Computed values

HSE06 on r²SCAN geometries predicts that an O atom (neighbours Ga at 1.81 Å (which has 4 O), Zn at 2.01 Å (4 O), In at 2.13 Å (5 O); 2.88 Å from the defect) at an O vacancy (charge 0; the missing O was bonded to 1 In and 2 Ga; nearest metals Ga at 1.5 Å, Ga at 1.7 Å, In at 2.4 Å, In at 3.2 Å and Ga at 3.6 Å) in a-InGaZnO4 model prepared by cooling at 3 K/ps (remark: such values missed their lab check; a learned potential made the glass) has an oxygen-17 quadrupolar coupling C_Q of 5.34 MHz and an asymmetry parameter η of the electric field gradient tensor of 0.06.